DFT results

formula, space group, functional, remark, enthalpy of mixing ΔH_mix from the C2 end members Li2Al2SeS3 and Li2In2SeS3 [meV atom⁻¹]
Li2AlInSeS3, P1, r2SCAN+D4, doubtful: it includes the strain energy of another functional's geometry, -0.568